Calculated properties

cubic perovskite barium metasilicate, (100) surface plane
functional: r2SCAN
remark: perhaps lowered by a distortion
E<sub>surf</sub>: 0.57 J m⁻²

MnAl<sub>2</sub>Sb<sub>2</sub>Te (P3m1, trigonal), gap: HSE06, wavelength: 248, thickness: 500
functional: r2SCAN+rVV10 with independent particles and HSE06's gap, at long wavelengths
long-wavelength refractive index (IPA): 2.95
static birefringence Δn (IPA): 0.015

CoFe<sub>2</sub>S<sub>3</sub> (Pmmn, orthorhombic)
functional: r2SCAN
density ρ: 3.88 g cm⁻³
signed distance to the hull of all other phases (positive above): 34 meV atom⁻¹
cohesive energy: 4.32 eV per atom

Pt<sub>3</sub>B<sub>2</sub> (R-3c, rhombohedral)
functional: r2SCAN
density ρ: 16.41 g cm⁻³
cohesive energy: 6.13 eV per atom
DOS at E<sub>F</sub>: 0.129 per eV per atom